First-principles data

Crystal  System  Theory  Remark  ΔE$_B$(O 1s, initial state) with respect to the pristine-film O average [eV]
InGaZnO$_4$ quenched into the amorphous state at 3 K ps⁻¹  O atom (neighbours Zn at 2.03 Å (which has 4 O), In at 2.14 Å (5 O), In at 2.16 Å (5 O), In at 2.20 Å (6 O)), pristine, quenched model 2  r2SCAN  not checked against measurements; a learned potential made the glass  0.70